Crystal & Symmetry & System & Method & Wire-grid extinction ratio at 248 nm [dB] & Wire-grid transmittance at 248 nm [%] \\
\hline
Ba₄Ir₃O₁₀ & Cmce & - & Meep, on r²SCAN & 16.3 & 58 \\
perovskite Mn₂CrSbO₆ & - & - & Meep, on r²SCAN with the gap of HSE06 & 8.0 & 75 \\
Hf2NbSi2 & P4/mbm & - & Meep, on r²SCAN & 34.8 & 44 \\
MgZr₂Ga₂ & P4/mbm & - & Meep, on r²SCAN & 33.1 & 45 \\
Ti₆VIr₅ & Cmmm & - & Meep, on r²SCAN & 32.1 & 54 \\
Sc4Ag3Ga & Im-3m & - & Meep, on r²SCAN & 31.4 & 44 \\
NaBC & P6₃/mmc & - & Meep, on r²SCAN with the gap of HSE06 & 17.2 & 43 \\
Mn₂V₃O₈ & Pca2₁ & gap: HSE06, wavelength: 248, period: 100, width: 30, height: 150 & Meep, on r²SCAN+U with the gap of HSE06 & 11.9 & 66 \\
Ti₂VO₄ & Fdd2 & - & Meep, on r²SCAN+U with the gap of HSE06 & 10.0 & 67 \\
Ba₂NpO₅ & C2/c & gap: own, wavelength: 248, period: 100, width: 30, height: 150 & Meep, on r²SCAN & 10.8 & 67 \\
Sc₅GeTe₄ & R3̄m & - & Meep, on r²SCAN+rVV10 & 34.0 & 44 \\
PdSnSe & P2₁3 & - & Meep, on r²SCAN & 24.1 & 45 \\
iron(II) titanate & Cc & - & Meep, on r²SCAN+U with the gap of HSE06 & 19.9 & 53 \\
Pb₂VO₂(SeO₃)₂Cl & P2₁ & - & Meep, on r²SCAN+rVV10 with the gap of HSE06 & 10.2 & 69 \\
PbGe₃Te₄ & R3m & - & Meep, on r²SCAN+rVV10 with the gap of HSE06 & 19.9 & 48 \\
Ca5B3N6 & Im-3m & - & Meep, on r²SCAN & 19.9 & 48 \\
NaNdFeWO₆ & P2₁ & - & Meep, on r²SCAN+U with the gap of HSE06 & 12.5 & 64 \\
BaAu₄Cd₄ & P4₂/nmc & - & Meep, on r²SCAN & 14.8 & 39 \\
NaSrZn₃Si & Fmmm & - & Meep, on r²SCAN & 15.4 & 40 \\
1T-iridium ditelluride & - & - & Meep, on r²SCAN+D4 & 32.8 & 44 \\
TiFeAs & Pnma & - & Meep, on r²SCAN & 34.4 & 44 \\
LaPd₃H₆ & R3 & - & Meep, on r²SCAN & 30.5 & 44 \\
NiSb2O6 & P42/mnm & - & Meep, on r²SCAN+U with the gap of HSE06 & 6.9 & 77 \\
La₃Mg₂Ga₉ & Immm & gap: HSE06, wavelength: 248, period: 100, width: 30, height: 150 & Meep, on PBEsol & 22.8 & 53 \\
Cu3MgFe2O8 & R-3m & - & Meep, on r²SCAN+U & 12.8 & 46 \\
Sb₈Te₃ & R3̄m & - & Meep, on r²SCAN+D4 & 14.7 & 41 \\
ZnRh2O4 & Fd-3m & - & Meep, on r²SCAN with the gap of HSE06 & 21.7 & 50 \\
K₂Cu₃Ge₅O₁₄ & P1̄ & - & Meep, on r²SCAN+U with the gap of HSE06 & 2.6 & 88 \\
Ni₅Ru₂ & C2/c & - & Meep, on r²SCAN & 20.2 & 49 \\
Rb₃Tl₇Bi₄ & C2/m & - & Meep, on r²SCAN+rVV10 & 15.2 & 42 \\
Nb₄CN₃ & Pm3̄m & - & Meep, on r²SCAN & 33.0 & 44 \\
Zr₂Pd₂In & P4/mbm & - & Meep, on r²SCAN & 32.0 & 46 \\